Simulation summary

- SiH2N(CH3)2* → N(CH3)2* + SiH2* on the Si-terminated (10-11) surface of hexagonal MoSi2: r2SCAN+rVV10//rev-vdW-DF2 (remark: the same calculation in rev-vdW-DF2 missed its lab check; the surface itself rearranges; further bonds break past the saddle) Ea from the adsorbed reactant 0.47 eV
- the reaction SiH2Cl2* → SiHCl2* + H* on Si/Ti-terminated C54-TiSi2(131) (axes a < b < c): harmonic transition-state theory on r2SCAN+rVV10//rev-vdW-DF2 (remark: the same calculation in rev-vdW-DF2 missed its lab check on barriers; it probably has a faster way to split) decadic logarithm of the forward rate coefficient in s⁻¹ at 200 °C 12.5, decadic logarithm of the forward rate coefficient in s⁻¹ at 300 °C 12.5, decadic logarithm of the forward rate coefficient in s⁻¹ at 400 °C 12.5, log10 of the reverse rate constant in s⁻¹ at 300 °C, per site at unit coverages 8.5, log10 of the reaction probability per incident gas molecule at 300 °C 0.0
- hafnia (space group Pca21), vacancy on the oxygen sublattice, charge -1, spin 1/2, on the O site with 4 Hf at a mean 2.18 Å, about C1 symmetry, nucleus: O with 3 Hf at 2.01 to 2.18 Å, 2.18 Å from the atom with the most spin: HSE (remark: the electron may be partly the host's own) p-orbital spin population in the atom's PAW sphere 0.016 electrons
- Cu(111) (clean surface), F atom (bonded to Hf; one of 2 alike) of intact adsorbed HfF4, coverage = 1.14/nm2: RPBE ΔSCF on r2SCAN+rVV10 geometries (remark: its lab check passed, but had no case like this) BE(F 1s) relative to the Fermi edge with single-line experimental calibration 684.73 eV
- Σ9 (111)/(-1-15)[1-10] asymmetric tilt grain boundary in rock-salt TiN: RPBE (remark: not checked against measurements; a lower structure may exist) GBE (grain boundary energy) 2.087 J m⁻²
- gaseous tris(dimethylamido)aluminium (Al(NMe2)3), Al atom (bonded to 3 N), free molecule: PBEsol ΔSCF on r2SCAN+rVV10 geometries (remark: its lab check passed, but lacked some of these elements) Al 2p3/2 binding energy shift relative to Al bonded to 3 Cl in gas-phase AlCl3 -3.85 eV
- amorphous InGaZnO4 of low density (4.75 g/cm³), In atom (bonded to 5 O at 2.09 to 2.18 Å), defect-free, quenched sample 6: r2SCAN with semicore states (remark: such values missed their lab check, which had only other elements; a learned potential made the glass) ¹¹⁵In nuclear quadrupole coupling constant (C_Q) 138 MHz
- w-aluminum nitride, carbon in an interstitial position, total magnetic moment 0 μB for q = +4 and 1 μB for q = +3: HSE (remark: one charge is never the lowest (negative U); the same atoms are lower as another defect; an unsure charge correction; such values missed their lab check) emission FWHM at 0 K for electron capture in charge state +4 0.61 eV